First-principles data

TiNb2Al (Ama2); DFT (r2SCAN) (remark: the magnetic order is undecided); net moment: 0.12 μB/atom
LuAl$_{4}$C$_{3}$N (No. 156); DFT (r2SCAN); net moment: 0.00 μB/atom
MgGa$_{11}$Nb$_{3}$O$_{24}$ (No. 8); DFT (r2SCAN); net moment: 0.00 μB/atom
Al$_{2}$GeSe (No. 26); r²SCAN+rVV10; net moment: 0.00 μB/atom
Hf$_{2}$Nb$_{3}$Cu$_{2}$ (No. 139); DFT (r2SCAN); net moment: 0.00 μB/atom
Rb$_{2}$AgVSe$_{4}$ (No. 134); r²SCAN+rVV10; net moment: 0.00 μB/atom
lithium triniobate (No. 14); hybrid DFT (HSE06); net moment: 0.00 μB/atom
TiRuIr$_{6}$ (No. 225); DFT (r2SCAN); net moment: 0.00 μB/atom
TaW$_{4}$Ru (No. 99); revTPSS; net moment: 0.00 μB/atom
corrosive sublimate (No. 64); rev-vdW-DF2; net moment: 0.00 μB/atom
Cu$_{8}$Si$_{29}$Se$_{11}$ (No. 25); DFT (r2SCAN); net moment: 0.00 μB/atom
C2HN3 (P63/mcm); r²SCAN+rVV10; net moment: 0.00 μB/atom